Relaxed structures from a DFT study of Al on Zr's site next to Ge on Zr's site in ZrO2 (P21/c)

They can include metastable forms and reference structures, such as a clean host or a free molecule. Learned potentials proposed many of the starting structures, and made any amorphous part.

A periodic cell (AlGeO96Zr46, charge -1), relaxed in HSE06:
144
Lattice="-4.2653 -10.3944 -5.2491 4.2653 -10.3944 5.2491 -11.1837 5.1972 5.2491" pbc="T T T"
Zr -3.422 -10.185 -3.821
O -4.953 -8.723 -3.027
O -4.531 -11.622 -2.442
O -4.316 -6.296 -2.26
O -7.755 -9.463 -1.859
O -2.682 -9.482 -1.894
O -2.523 -4.216 -1.879
O -2.598 -14.685 -1.842
Zr -6.111 -10.627 -1.491
Zr -5.989 -5.407 -1.476
Zr -3.798 -7.957 -1.159
Zr -3.819 -13.195 -1.105
Zr -8.952 -8.002 -1.092
O -7.279 -12.071 -0.75
O -2.12 -12.085 -0.788
O -12.399 -6.891 -0.782
O -7.257 -6.868 -0.757
O -2.075 -6.887 -0.779
O -2.129 -17.319 -0.714
O -5.358 -9.119 -0.204
O -0.244 -9.135 -0.152
O -0.205 -14.416 -0.116
O -5.362 -14.334 -0.122
O -10.507 -9.133 -0.127
O -0.219 -3.974 -0.128
O -10.517 -3.942 -0.146
O -5.32 -3.904 -0.126
O -10.068 -6.47 0.125
O -4.942 -11.675 0.157
O -4.943 -6.459 0.202
O 0.032 -17.072 0.307
O -13.358 -3.549 0.729
O -8.163 -3.539 0.749
O -2.997 -3.482 0.74
O -3.015 -13.933 0.754
O -8.175 -8.733 0.769
O -3.043 -8.694 0.759
Ge -1.537 -17.954 1.011
Zr -6.502 -12.798 1.123
Zr -1.334 -12.773 1.109
Zr -11.655 -7.58 1.102
Zr -6.497 -7.571 1.114
Zr -1.34 -7.573 1.088
Zr -11.679 -2.381 1.064
Zr -6.474 -2.377 1.09
Zr -1.305 -2.32 1.081
Zr -4.202 -15.402 1.508
Zr -9.407 -10.176 1.54
Zr -4.239 -10.161 1.499
Zr 0.903 -10.174 1.509
Zr -9.409 -4.98 1.521
Zr 0.907 -4.966 1.512
Zr -4.224 -4.941 1.515
Zr -4.233 0.236 1.524
Zr 0.86 -15.42 1.567
O -2.41 -16.596 1.849
O -2.552 -11.316 1.842
O -12.838 -6.085 1.831
O -2.535 -6.085 1.836
O -7.699 -0.917 1.83
O -7.717 -11.33 1.86
O -7.718 -6.128 1.864
O -2.568 -0.894 1.865
O -5.782 -14.29 2.479
O -0.644 -14.199 2.505
O -10.97 -9.067 2.511
O -5.802 -9.073 2.473
O -0.667 -9.064 2.48
O -10.981 -3.859 2.478
O -5.809 -3.859 2.491
O -0.639 -3.821 2.504
O -5.816 1.343 2.487
O -5.351 -16.921 2.741
O -0.206 -11.691 2.75
O -10.517 -1.323 2.733
O -5.377 -11.751 2.761
O -10.544 -11.721 2.828
O -10.524 -6.526 2.758
O -5.377 -6.526 2.789
O -0.215 -6.532 2.751
O -5.361 -1.321 2.752
O -8.613 -14.663 3.365
O -3.442 -14.7 3.351
O -8.616 -9.471 3.394
O -3.469 -9.481 3.385
O 1.707 -9.484 3.372
O -8.632 -4.279 3.379
O -3.46 -4.258 3.385
O -8.628 0.924 3.376
Zr -6.942 -15.824 3.713
Zr -6.956 -10.653 3.739
Zr -1.78 -10.62 3.722
Zr -12.128 -5.408 3.69
Zr -6.95 -5.433 3.736
Zr -1.776 -5.417 3.723
Zr -12.064 -0.214 3.717
Zr -6.955 -0.202 3.718
Zr -12.117 -10.644 3.755
Zr -9.942 -13.331 4.145
Zr -4.674 -13.24 4.133
Zr 0.576 -13.142 4.134
Zr 0.472 -8.06 4.101
Zr -9.852 -2.815 4.13
Zr -9.844 -8.031 4.163
Zr -4.701 -8.03 4.151
Zr -4.711 -2.829 4.154
Zr -9.887 2.431 4.16
O 2.29 -11.974 4.448
O -8.207 -12.079 4.48
O -2.985 -12.092 4.459
O -8.163 -6.878 4.492
O -2.993 -6.877 4.465
O -8.151 -1.68 4.458
O -11.35 -14.722 4.883
O -6.253 -9.151 5.116
O -1.064 -9.129 5.113
O -6.264 -3.947 5.099
O -5.821 -11.688 5.367
O -0.647 -11.645 5.373
O -10.975 -6.488 5.372
O -5.828 -6.492 5.422
O -0.648 -6.466 5.375
O -10.938 -1.283 5.374
O -5.821 -1.276 5.401
O -10.759 3.678 5.613
O -9.092 -8.706 6.035
O -3.899 -8.726 5.999
O 1.272 -8.667 6.024
O -9.085 -3.508 5.988
O -3.927 -3.54 6.01
O -9.004 1.605 6.005
Zr -2.226 -7.567 6.344
Zr -7.422 -7.559 6.403
Zr -7.398 -2.378 6.351
Zr -5.132 -10.171 6.768
Zr -5.181 -4.99 6.794
O -8.598 -11.318 7.093
O -8.593 -6.067 7.112
O -3.459 -6.14 7.107
O -8.619 -0.954 7.141
O -6.686 -9.04 7.741
O -6.722 -3.842 7.673
O -6.367 -6.45 8.106
Al -7.953 -5.378 8.79

A periodic cell (AlGeO96Zr46, charge -3), relaxed in HSE06:
144
Lattice="-4.2653 -10.3944 -5.2491 4.2653 -10.3944 5.2491 -11.1837 5.1972 5.2491" pbc="T T T"
Zr -3.361 -10.221 -3.743
O -4.935 -9.064 -2.766
O -4.465 -6.543 -2.493
O -4.506 -11.697 -2.431
O -2.539 -4.322 -1.873
O -2.572 -14.673 -1.841
O -7.753 -9.47 -1.832
O -2.596 -9.512 -1.84
Zr -6.071 -10.612 -1.512
Zr -5.985 -5.338 -1.508
Zr -3.809 -13.216 -1.086
Zr -8.927 -7.99 -1.1
Zr -3.798 -8.028 -1.111
O -2.097 -17.289 -0.781
O -7.284 -12.075 -0.765
O -2.109 -12.084 -0.77
O -12.379 -6.899 -0.792
O -7.228 -6.87 -0.775
O -2.082 -6.919 -0.801
O -0.228 -19.75 -0.217
O -0.193 -14.344 -0.167
O -5.401 -14.314 -0.13
O -10.488 -9.124 -0.14
O -5.379 -9.124 -0.131
O -0.234 -9.144 -0.127
O -0.19 -3.977 -0.115
O -10.552 -3.945 -0.132
O -5.53 -4.021 0.024
O -4.958 -11.661 0.143
O -10.05 -6.456 0.11
O -4.861 -6.48 0.125
O -2.944 -3.503 0.734
O -3.066 -13.911 0.771
O -8.179 -8.683 0.795
O -3.035 -8.717 0.782
O -13.375 -3.513 0.778
O -8.247 -3.468 0.807
Zr -1.367 -17.984 1.113
Zr -6.509 -12.783 1.106
Zr -1.332 -12.774 1.118
Zr -11.627 -7.589 1.082
Zr -1.343 -7.562 1.102
Zr -6.468 -7.545 1.09
Zr -11.665 -2.381 1.086
Zr -6.469 -2.382 1.076
Zr -1.27 -2.31 1.101
Zr -4.237 -15.379 1.528
Zr 0.878 -15.36 1.54
Zr -9.392 -10.174 1.515
Zr -4.262 -10.178 1.535
Zr 0.867 -10.19 1.527
Zr -9.4 -4.971 1.522
Zr 0.917 -4.968 1.521
Zr -4.245 -4.911 1.487
Zr -4.274 0.231 1.515
O -7.706 -11.295 1.838
O -12.775 -6.088 1.847
O -7.689 -6.084 1.843
O -2.542 -6.089 1.828
O -2.575 -16.547 1.853
O -2.688 -11.387 1.869
O -7.718 -0.896 1.852
O -2.567 -0.901 1.853
O -0.783 -14.38 2.347
O -5.824 -14.267 2.493
O -0.353 -11.557 2.545
O -10.951 -9.072 2.482
O -5.831 -9.049 2.505
O -0.663 -8.995 2.501
O -10.968 -3.86 2.501
O -0.625 -3.846 2.513
O -5.823 1.348 2.486
O -5.818 -3.84 2.563
O -5.372 -16.924 2.738
O -10.475 -6.542 2.732
O -10.509 -1.327 2.745
O -10.513 -11.752 2.755
O -5.407 -11.736 2.766
O -5.362 -6.513 2.754
O -0.204 -6.5 2.75
O -5.373 -1.323 2.777
O -8.639 -14.682 3.398
O -3.501 -14.7 3.417
O -8.638 -9.505 3.411
O -3.489 -9.475 3.404
O 1.688 -9.509 3.401
O -8.641 -4.305 3.421
O -3.466 -4.247 3.375
O -8.64 0.932 3.397
Zr -6.937 -15.819 3.713
Zr -12.069 -10.627 3.725
Zr -6.957 -10.633 3.746
Zr -1.785 -10.643 3.717
Zr -12.068 -5.43 3.719
Zr -6.931 -5.413 3.731
Zr -1.783 -5.404 3.708
Zr -12.07 -0.226 3.72
Zr -6.956 -0.204 3.714
Zr -9.83 -8.012 4.141
Zr -4.705 -8.021 4.15
Zr 0.482 -8.039 4.12
Zr -9.913 -13.29 4.158
Zr -4.701 -13.217 4.153
Ge 0.918 -13.115 4.184
Zr -9.844 -2.817 4.155
Zr -4.712 -2.815 4.165
Zr -9.891 2.442 4.171
O -8.164 -12.116 4.455
O -3.033 -12.096 4.464
O 2.551 -11.979 4.46
O -8.121 -6.899 4.471
O -3.011 -6.859 4.459
O -8.144 -1.689 4.461
O -6.262 -9.137 5.13
O -1.12 -9.058 5.09
O -6.278 -3.943 5.151
O -10.926 -6.486 5.314
O -10.971 -11.712 5.383
O -5.832 -11.662 5.379
O -0.814 -11.512 5.441
O -5.814 -6.473 5.411
O -0.662 -6.435 5.363
O -10.943 -1.287 5.381
O -5.823 -1.264 5.386
O -10.671 3.715 5.649
O -9.084 -8.677 6.044
O -3.92 -8.697 6.015
O 1.21 -8.701 6.021
O -9.096 -3.47 6.022
O -3.95 -3.511 6.041
O -8.988 1.618 6.011
Zr -2.219 -7.566 6.323
Zr -7.41 -7.538 6.404
Zr -7.394 -2.389 6.357
Zr -5.131 -10.161 6.784
Zr -5.181 -4.994 6.814
O -8.579 -11.314 7.073
O -3.456 -6.11 7.092
O -8.573 -6.039 7.099
O -8.582 -0.919 7.107
O -6.697 -9.023 7.752
O -6.783 -3.882 7.757
O -6.316 -6.433 8.092
Al -7.92 -5.302 8.764

A periodic cell (AlGeO96Zr46, charge -1), relaxed in DD-r2SCAN (20.6% exact exchange):
144
Lattice="-4.2734 -10.3983 -5.2344 4.2734 -10.3983 5.2344 -11.1317 5.1992 5.2344" pbc="T T T"
Zr -3.434 -10.19 -3.802
O -4.966 -8.718 -3.005
O -4.524 -11.626 -2.435
O -4.309 -6.296 -2.254
O -2.701 -9.499 -1.866
O -2.535 -4.226 -1.855
O -2.616 -14.708 -1.814
O -7.756 -9.479 -1.834
Zr -6.098 -10.62 -1.484
Zr -5.979 -5.402 -1.467
Zr -3.817 -13.192 -1.096
Zr -8.934 -7.996 -1.083
Zr -3.798 -7.95 -1.149
O -7.25 -12.087 -0.758
O -2.106 -12.107 -0.797
O -12.355 -6.908 -0.79
O -7.231 -6.881 -0.763
O -2.063 -6.904 -0.787
O -2.11 -17.343 -0.714
O -5.355 -9.12 -0.189
O -0.215 -14.419 -0.104
O -5.356 -14.338 -0.111
O -10.487 -9.134 -0.115
O -0.255 -9.136 -0.141
O -0.228 -3.971 -0.117
O -10.497 -3.939 -0.135
O -5.314 -3.904 -0.115
O -10.036 -6.466 0.125
O -4.922 -11.674 0.155
O -4.923 -6.458 0.2
O 0.034 -17.08 0.314
O -13.332 -3.531 0.75
O -3.018 -13.919 0.773
O -8.166 -8.715 0.789
O -3.049 -8.675 0.78
O -8.151 -3.52 0.766
O -3 -3.461 0.757
Ge -1.532 -17.962 1.012
Zr -6.481 -12.805 1.124
Zr -1.326 -12.78 1.111
Zr -11.62 -7.584 1.105
Zr -6.475 -7.575 1.116
Zr -1.334 -7.578 1.09
Zr -11.643 -2.384 1.066
Zr -6.451 -2.379 1.092
Zr -1.297 -2.319 1.08
Zr -4.185 -15.411 1.51
Zr -9.38 -10.181 1.542
Zr -4.226 -10.168 1.502
Zr 0.903 -10.179 1.509
Zr -9.38 -4.983 1.523
Zr 0.904 -4.971 1.513
Zr -4.21 -4.944 1.517
Zr -4.217 0.236 1.524
Zr 0.861 -15.426 1.566
O -2.386 -16.593 1.833
O -7.677 -11.312 1.845
O -2.528 -11.299 1.826
O -12.787 -6.068 1.816
O -2.509 -6.064 1.82
O -7.658 -0.897 1.813
O -7.678 -6.109 1.85
O -2.542 -0.873 1.851
O -5.764 -14.291 2.483
O -0.642 -14.201 2.509
O -10.941 -9.067 2.517
O -5.788 -9.072 2.48
O -0.665 -9.064 2.485
O -10.95 -3.856 2.483
O -5.793 -3.856 2.498
O -0.637 -3.817 2.506
O -5.799 1.349 2.491
O -5.322 -16.925 2.733
O -0.19 -11.694 2.741
O -0.199 -6.534 2.743
O -10.472 -1.322 2.725
O -5.33 -1.319 2.745
O -5.346 -11.751 2.751
O -10.5 -11.726 2.822
O -10.48 -6.527 2.75
O -5.345 -6.525 2.78
O -8.592 -14.679 3.377
O -3.432 -14.718 3.36
O -8.596 -9.488 3.406
O -3.464 -9.5 3.398
O 1.704 -9.497 3.378
O -8.61 -4.294 3.391
O -3.452 -4.272 3.396
O -8.606 0.909 3.386
Zr -6.91 -15.82 3.708
Zr -6.923 -10.647 3.734
Zr -1.762 -10.615 3.717
Zr -12.083 -5.401 3.686
Zr -6.915 -5.425 3.732
Zr -1.756 -5.409 3.717
Zr -12.017 -0.205 3.713
Zr -6.921 -0.194 3.714
Zr -12.071 -10.641 3.751
Zr -9.908 -13.326 4.147
Zr -4.648 -13.236 4.126
Zr 0.59 -13.136 4.128
Zr 0.484 -8.056 4.097
Zr -4.676 -8.023 4.146
Zr -9.812 -2.808 4.123
Zr -9.805 -8.023 4.156
Zr -4.685 -2.82 4.15
Zr -9.844 2.438 4.151
O -2.948 -12.111 4.436
O 2.311 -11.979 4.424
O -2.956 -6.893 4.441
O -8.1 -1.694 4.437
O -8.161 -12.095 4.46
O -8.111 -6.895 4.469
O -11.315 -14.723 4.888
O -6.228 -9.15 5.114
O -1.05 -9.129 5.111
O -6.237 -3.945 5.101
O -5.779 -11.687 5.35
O -0.619 -11.643 5.357
O -10.92 -6.484 5.356
O -5.785 -6.488 5.406
O -0.619 -6.465 5.359
O -10.883 -1.277 5.358
O -5.78 -1.272 5.388
O -10.701 3.685 5.596
O -9.061 -8.685 6.04
O -3.881 -8.707 6.003
O 1.283 -8.653 6.026
O -9.054 -3.487 5.991
O -3.909 -3.519 6.015
O -8.967 1.62 6.007
Zr -2.196 -7.57 6.332
Zr -7.355 -2.383 6.341
Zr -7.377 -7.562 6.391
Zr -5.095 -10.177 6.753
Zr -5.148 -4.993 6.786
O -8.535 -11.299 7.063
O -3.413 -6.12 7.077
O -8.527 -6.045 7.082
O -8.558 -0.938 7.116
O -6.646 -9.038 7.73
O -6.697 -3.848 7.674
O -6.312 -6.447 8.085
Al -7.895 -5.361 8.764

A periodic cell (AlGeO96Zr46, charge -3), relaxed in DD-r2SCAN (20.6% exact exchange):
144
Lattice="-4.2734 -10.3983 -5.2344 4.2734 -10.3983 5.2344 -11.1317 5.1992 5.2344" pbc="T T T"
Zr -3.366 -10.228 -3.728
O -4.938 -9.069 -2.747
O -4.452 -6.55 -2.492
O -4.494 -11.705 -2.427
O -2.587 -14.703 -1.815
O -7.753 -9.497 -1.807
O -2.609 -9.536 -1.814
O -2.55 -4.338 -1.841
Zr -6.057 -10.613 -1.504
Zr -5.973 -5.34 -1.504
Zr -3.802 -13.217 -1.079
Zr -8.907 -7.991 -1.096
Zr -3.791 -8.026 -1.106
O -2.074 -17.322 -0.799
O -7.252 -12.1 -0.776
O -2.09 -12.11 -0.784
O -12.332 -6.924 -0.806
O -7.196 -6.895 -0.787
O -2.062 -6.943 -0.816
O -0.24 -19.755 -0.203
O -0.198 -14.348 -0.159
O -5.391 -14.324 -0.122
O -0.24 -9.15 -0.119
O -10.465 -9.131 -0.133
O -5.371 -9.131 -0.12
O -0.194 -3.98 -0.105
O -10.529 -3.948 -0.123
O -5.521 -4.03 0.028
O -4.936 -11.666 0.139
O -10.013 -6.457 0.105
O -4.84 -6.483 0.12
O -2.941 -3.487 0.73
O -3.066 -13.899 0.788
O -8.169 -8.667 0.813
O -3.038 -8.701 0.799
O -13.351 -3.491 0.799
O -8.234 -3.451 0.824
Zr -1.352 -18.003 1.107
Zr -6.485 -12.795 1.107
Zr -1.321 -12.785 1.118
Zr -11.588 -7.597 1.08
Zr -6.445 -7.555 1.09
Zr -1.333 -7.573 1.101
Zr -11.626 -2.387 1.086
Zr -6.443 -2.388 1.072
Zr -1.255 -2.316 1.102
Zr -4.217 -15.394 1.524
Zr 0.881 -15.369 1.538
Zr -9.361 -10.185 1.513
Zr -4.247 -10.187 1.534
Zr 0.873 -10.2 1.525
Zr -9.368 -4.978 1.519
Zr 0.921 -4.977 1.519
Zr -4.227 -4.919 1.481
Zr -4.256 0.224 1.512
O -2.546 -16.543 1.83
O -2.665 -11.375 1.848
O -7.661 -11.279 1.818
O -12.717 -6.069 1.825
O -7.646 -6.068 1.824
O -2.512 -6.072 1.805
O -7.675 -0.88 1.833
O -2.538 -0.889 1.834
O -0.778 -14.388 2.347
O -5.804 -14.273 2.494
O -0.344 -11.56 2.531
O -10.917 -9.075 2.482
O -5.816 -9.051 2.509
O -0.657 -8.999 2.502
O -10.933 -3.86 2.501
O -0.619 -3.845 2.512
O -5.803 1.347 2.486
O -5.797 -3.842 2.561
O -5.339 -16.935 2.725
O -10.463 -11.762 2.743
O -10.428 -6.548 2.719
O -5.326 -6.516 2.741
O -0.185 -6.507 2.738
O -10.461 -1.332 2.734
O -5.374 -11.743 2.755
O -5.339 -1.327 2.766
O -8.613 -14.707 3.409
O -3.492 -14.729 3.426
O -8.618 -9.533 3.423
O -3.481 -9.497 3.413
O 1.686 -9.539 3.411
O -8.618 -4.33 3.432
O -3.451 -4.262 3.375
O -8.616 0.91 3.407
Zr -6.901 -15.822 3.704
Zr -12.018 -10.627 3.717
Zr -6.921 -10.632 3.738
Zr -1.762 -10.644 3.709
Zr -12.017 -5.428 3.71
Zr -6.894 -5.412 3.722
Zr -1.76 -5.403 3.698
Zr -12.015 -0.222 3.714
Zr -6.919 -0.203 3.706
Zr -9.87 -13.29 4.149
Zr -4.672 -13.22 4.143
Zr -9.786 -8.011 4.131
Zr -4.677 -8.018 4.14
Zr 0.497 -8.041 4.11
Zr -9.8 -2.815 4.144
Ge 0.959 -13.124 4.171
Zr -4.683 -2.812 4.154
Zr -9.846 2.445 4.159
O -8.11 -12.142 4.428
O -2.994 -12.122 4.436
O 2.583 -12.01 4.427
O -8.063 -6.925 4.442
O -2.973 -6.878 4.432
O -8.087 -1.714 4.433
O -6.233 -9.141 5.126
O -1.103 -9.062 5.083
O -6.247 -3.948 5.145
O -10.865 -6.485 5.295
O -0.629 -6.439 5.342
O -10.911 -11.71 5.364
O -5.788 -11.666 5.36
O -0.79 -11.512 5.425
O -5.769 -6.474 5.392
O -10.884 -1.286 5.361
O -5.778 -1.264 5.368
O -10.614 3.723 5.627
O -9.05 -8.66 6.048
O -3.9 -8.681 6.018
O 1.217 -8.689 6.022
O -3.93 -3.495 6.043
O -9.063 -3.45 6.027
O -8.951 1.636 6.013
Zr -2.185 -7.575 6.307
Zr -7.346 -2.397 6.344
Zr -7.36 -7.549 6.388
Zr -5.09 -10.172 6.766
Zr -5.142 -5.002 6.799
O -8.51 -11.292 7.038
O -3.405 -6.093 7.058
O -8.503 -6.024 7.065
O -8.512 -0.899 7.071
O -6.654 -9.027 7.739
O -6.745 -3.888 7.749
O -6.259 -6.438 8.065
Al -7.865 -5.304 8.738

A periodic cell (AlGeO96Zr46, charge -1), relaxed in r2SCAN:
144
Lattice="-4.2817 -10.4501 -5.2588 4.2817 -10.4501 5.2588 -11.1779 5.2251 5.2588" pbc="T T T"
Zr -3.44 -10.238 -3.82
O -4.977 -8.765 -3.013
O -4.532 -11.685 -2.446
O -4.319 -6.329 -2.267
O -2.706 -9.55 -1.869
O -2.541 -4.251 -1.857
O -2.624 -14.787 -1.815
O -7.781 -9.529 -1.837
Zr -6.116 -10.677 -1.489
Zr -5.996 -5.434 -1.473
Zr -3.811 -7.994 -1.156
Zr -3.831 -13.263 -1.104
Zr -8.966 -8.04 -1.091
O -7.275 -12.151 -0.766
O -2.11 -12.172 -0.808
O -12.397 -6.947 -0.799
O -7.254 -6.92 -0.771
O -2.068 -6.942 -0.797
O -2.117 -17.436 -0.725
O -5.376 -9.166 -0.19
O -0.219 -14.49 -0.106
O -5.379 -14.41 -0.113
O -10.527 -9.18 -0.117
O -0.259 -9.181 -0.144
O -10.538 -3.96 -0.137
O -0.231 -3.99 -0.119
O -5.335 -3.924 -0.116
O -10.068 -6.497 0.127
O -4.936 -11.732 0.156
O -4.937 -6.489 0.202
O 0.042 -17.158 0.311
O -3.031 -13.983 0.782
O -8.196 -8.754 0.798
O -3.06 -8.714 0.788
O -13.381 -3.544 0.759
O -8.182 -3.534 0.776
O -3.011 -3.474 0.765
Ge -1.537 -18.051 1.015
Zr -6.503 -12.864 1.132
Zr -1.33 -12.839 1.119
Zr -11.658 -7.618 1.112
Zr -6.497 -7.608 1.124
Zr -1.338 -7.61 1.097
Zr -11.682 -2.39 1.074
Zr -6.474 -2.387 1.099
Zr -1.301 -2.324 1.086
Zr -4.204 -15.484 1.514
Zr -9.416 -10.228 1.547
Zr -4.245 -10.213 1.506
Zr 0.898 -10.224 1.512
Zr -9.417 -5.003 1.528
Zr -4.229 -4.963 1.522
Zr 0.904 -4.99 1.519
Zr -4.239 0.239 1.53
Zr 0.86 -15.498 1.571
O -2.399 -16.669 1.838
O -7.706 -11.365 1.849
O -2.539 -11.352 1.828
O -12.831 -6.093 1.819
O -2.519 -6.09 1.822
O -7.686 -0.897 1.817
O -7.707 -6.135 1.854
O -2.552 -0.872 1.856
O -5.791 -14.362 2.493
O -0.649 -14.27 2.52
O -10.985 -9.113 2.527
O -5.815 -9.117 2.49
O -0.677 -9.108 2.494
O -10.994 -3.874 2.493
O -5.821 -3.874 2.509
O -0.645 -3.834 2.516
O -5.827 1.356 2.501
O -5.342 -17.01 2.747
O -10.509 -1.329 2.738
O -10.536 -11.789 2.834
O -5.365 -11.812 2.765
O -0.192 -11.752 2.755
O -10.516 -6.561 2.765
O -5.364 -6.558 2.795
O -0.201 -6.568 2.756
O -5.349 -1.327 2.759
O -8.629 -14.755 3.397
O -3.449 -14.795 3.38
O -3.481 -9.551 3.418
O -8.632 -9.54 3.428
O 1.703 -9.548 3.397
O -8.646 -4.32 3.413
O -3.469 -4.297 3.417
O -8.642 0.909 3.409
Zr -6.937 -15.904 3.728
Zr -1.773 -10.674 3.736
Zr -12.128 -5.433 3.705
Zr -1.765 -5.441 3.736
Zr -12.061 -0.21 3.732
Zr -6.949 -0.2 3.733
Zr -12.115 -10.699 3.771
Zr -6.95 -10.706 3.754
Zr -6.943 -5.458 3.752
Zr -4.672 -13.308 4.142
Zr 0.588 -13.204 4.145
Zr 0.474 -8.102 4.112
Zr -9.853 -2.826 4.14
Zr -9.949 -13.396 4.166
Zr -9.846 -8.069 4.173
Zr -4.7 -8.069 4.163
Zr -4.71 -2.839 4.168
Zr -9.887 2.448 4.168
O 2.314 -12.039 4.44
O -8.193 -12.16 4.476
O -2.964 -12.176 4.451
O -8.145 -6.934 4.484
O -2.973 -6.93 4.457
O -8.133 -1.707 4.452
O -11.366 -14.795 4.914
O -6.26 -9.197 5.137
O -1.067 -9.176 5.133
O -6.269 -3.966 5.126
O -5.802 -11.744 5.377
O -0.626 -11.701 5.384
O -10.962 -6.514 5.382
O -5.81 -6.521 5.434
O -0.626 -6.496 5.384
O -10.925 -1.282 5.384
O -5.805 -1.277 5.414
O -10.743 3.706 5.62
O -3.903 -8.747 6.036
O -9.095 -3.5 6.024
O -3.932 -3.533 6.049
O -9.006 1.633 6.042
O -9.102 -8.724 6.074
O 1.272 -8.695 6.057
Zr -7.411 -7.596 6.422
Zr -2.21 -7.603 6.363
Zr -7.388 -2.39 6.374
Zr -5.123 -10.223 6.782
Zr -5.176 -5.014 6.815
O -8.573 -11.35 7.09
O -8.568 -6.07 7.11
O -3.436 -6.147 7.106
O -8.596 -0.938 7.144
O -6.742 -3.872 7.713
O -6.682 -9.08 7.764
O -6.347 -6.477 8.127
Al -7.932 -5.386 8.8

A periodic cell (AlGeO96Zr46, charge -3), relaxed in r2SCAN:
144
Lattice="-4.2817 -10.4501 -5.2588 4.2817 -10.4501 5.2588 -11.1779 5.2251 5.2588" pbc="T T T"
Zr -3.375 -10.276 -3.749
O -4.955 -9.113 -2.763
O -4.463 -6.582 -2.503
O -4.504 -11.764 -2.438
O -2.595 -14.782 -1.817
O -2.617 -9.588 -1.818
O -7.778 -9.547 -1.811
O -2.563 -4.366 -1.848
Zr -6.074 -10.671 -1.508
Zr -5.989 -5.37 -1.508
Zr -3.817 -13.288 -1.088
Zr -3.806 -8.071 -1.114
Zr -8.939 -8.035 -1.103
O -2.08 -17.412 -0.807
O -7.275 -12.165 -0.785
O -2.095 -12.176 -0.795
O -12.375 -6.962 -0.815
O -2.068 -6.982 -0.825
O -7.22 -6.932 -0.796
O -0.24 -19.861 -0.209
O -0.203 -14.422 -0.16
O -5.414 -14.397 -0.123
O -10.506 -9.177 -0.135
O -5.393 -9.176 -0.123
O -0.245 -9.197 -0.122
O -10.568 -3.969 -0.124
O -0.199 -3.999 -0.108
O -5.54 -4.044 0.022
O -4.949 -11.723 0.141
O -10.046 -6.488 0.107
O -4.855 -6.512 0.121
O -2.957 -3.502 0.747
O -3.08 -13.963 0.798
O -8.199 -8.707 0.822
O -3.05 -8.74 0.807
O -13.4 -3.504 0.807
O -8.262 -3.466 0.832
Zr -1.357 -18.085 1.115
Zr -6.507 -12.854 1.114
Zr -1.325 -12.846 1.124
Zr -11.628 -7.63 1.088
Zr -6.467 -7.588 1.097
Zr -1.337 -7.605 1.107
Zr -11.666 -2.394 1.093
Zr -6.464 -2.396 1.08
Zr -1.263 -2.321 1.106
Zr -4.237 -15.465 1.529
Zr 0.881 -15.441 1.543
Zr -9.398 -10.231 1.517
Zr -4.265 -10.232 1.538
Zr 0.87 -10.247 1.528
Zr -9.405 -4.998 1.524
Zr 0.919 -4.998 1.524
Zr -4.245 -4.939 1.488
Zr -4.274 0.23 1.517
O -2.557 -16.619 1.833
O -2.667 -11.423 1.848
O -7.689 -11.332 1.821
O -12.762 -6.094 1.827
O -7.675 -6.095 1.827
O -2.523 -6.1 1.81
O -7.703 -0.88 1.834
O -2.55 -0.889 1.841
O -0.786 -14.454 2.361
O -5.831 -14.344 2.505
O -10.962 -9.12 2.493
O -5.842 -9.096 2.518
O -0.669 -9.048 2.511
O -10.978 -3.878 2.512
O -0.628 -3.865 2.522
O -5.83 1.355 2.497
O -0.335 -11.628 2.556
O -5.825 -3.861 2.571
O -5.358 -17.02 2.739
O -10.465 -6.582 2.734
O -10.499 -1.338 2.747
O -10.499 -11.822 2.755
O -5.391 -11.803 2.768
O -5.347 -6.551 2.756
O -0.186 -6.543 2.751
O -5.358 -1.335 2.778
O -8.648 -14.784 3.43
O -3.509 -14.806 3.447
O -8.652 -9.584 3.444
O 1.688 -9.586 3.428
O -3.499 -9.549 3.434
O -3.471 -4.291 3.4
O -8.653 0.911 3.429
O -8.653 -4.354 3.452
Zr -6.928 -15.905 3.724
Zr -12.063 -10.686 3.736
Zr -1.77 -10.701 3.728
Zr -12.063 -5.459 3.729
Zr -6.922 -5.444 3.742
Zr -1.769 -5.436 3.718
Zr -12.064 -0.226 3.732
Zr -6.948 -0.208 3.724
Zr -6.947 -10.691 3.757
Zr -9.828 -8.056 4.147
Zr 0.492 -8.087 4.127
Zr -9.911 -13.36 4.167
Zr -4.695 -13.29 4.161
Ge 0.941 -13.186 4.191
Zr -4.701 -8.064 4.158
Zr -9.843 -2.833 4.162
Zr -4.707 -2.831 4.172
Zr -9.89 2.454 4.176
O -8.142 -12.206 4.444
O 2.579 -12.062 4.449
O -2.988 -6.918 4.448
O -8.121 -1.726 4.448
O -3.006 -12.186 4.451
O -8.098 -6.962 4.459
O -6.265 -9.188 5.148
O -1.116 -9.112 5.106
O -6.278 -3.968 5.167
O -10.908 -6.518 5.323
O -10.953 -11.769 5.389
O -5.81 -11.724 5.387
O -0.785 -11.578 5.445
O -5.794 -6.506 5.42
O -0.635 -6.471 5.369
O -10.926 -1.292 5.388
O -5.802 -1.27 5.392
O -10.657 3.742 5.651
O -8.992 1.648 6.049
O -9.091 -8.699 6.08
O -3.922 -8.721 6.051
O 1.215 -8.73 6.053
O -9.104 -3.465 6.059
O -3.953 -3.508 6.078
Zr -2.199 -7.609 6.339
Zr -7.394 -7.581 6.42
Zr -7.379 -2.405 6.374
Zr -5.119 -10.218 6.796
Zr -5.169 -5.022 6.828
O -8.549 -11.345 7.064
O -8.545 -6.051 7.096
O -3.425 -6.121 7.086
O -8.551 -0.9 7.099
O -6.691 -9.068 7.774
O -6.784 -3.907 7.784
O -6.294 -6.466 8.108
Al -7.901 -5.329 8.78
